Computed values

| compound | space group | case | method | electron affinity [eV] |
|---|---|---|---|---|
| AgCuS | Pnma, #62 | (100) slab, 15.9 Å film | LDA | 3.52 |
| GaAlSe3 | - | Sn-on-Ga substitution in a sheet, 1 in 6 | WC | 5.34 |
| InSnI3 | C2/m, #12 | (110) slab, 12.9 Å film | PBEsol | 3.77 |
| BeCd2ZnS4 | R3m | (11-20) surface, 3.8 Å film | r2SCAN | 3.47 |
| CsCdAs | - | thin film exposing the (100) face, about 9 Å thick (on the ordered crystal's own axes) | HISS | 2.12 |
| CuGeNO | Pmc2_1, #26 | (010) slab, 6.7 Å film | PBEsol | 4.75 |
| Sr6SeTe5 | C2/m, #12 | (010) slab, 6.9 Å film | EV93 | 2.39 |
| Sr3NBi | P63/mmc | (11-20) surface, 7.2 Å film | r2SCAN | 2.40 |
| Sc2CF2 | P-3m1, #164 | 2D slab, 1 layer | HSE12s | 3.36 |
| BaSr2Mg2In2 | R-3m, #166 | (11-20) slab, 5.2 Å film | r2SCAN+SOC | 2.69 |
| BaZnO2 | Pna2_1, #33 | (100) slab, 9.5 Å film | HISS | 0.67 |
| CdSiN2 | I-42d, #122 | (110) slab, 16.9 Å film | PBEsol | 4.17 |